YO(OH) in I4/m was studied in r2SCAN meta-GGA, where its formation energy per atom equals -2.8 eV per atom.